| crystal | space group | system | functional | remark | formation energy [eV] |
|---|---|---|---|---|---|
| Ga₂Al₂As₃Sb | P3m1 | neutral As vacancy (next to 1 Al and 3 Ga), pure-element reservoirs, 32-atom supercell | r²SCAN | doubtful | 3.4 |